DFT results

| crystal | symmetry | functional | result |
|---|---|---|---|
| TiMgAc₂S₆ | C2/m | r2SCAN + SOC | SOC-induced valence-band spin splitting 0.00 meV; coefficient α of the SOC-induced valence-band spin splitting 0.00 eV Å; CB spin splitting 0.00 meV; conduction-band spin-splitting coefficient α 0.00 eV Å |
| ZrMg₁₄Ca | P4/mmm | r²SCAN | N(EF) 0.49 per eV per atom |